First-principles data

Q: What does DFT (r2SCAN) give for Cs5CuO2Te (P4/mmm)?
A: The K_0 is 20 GPa.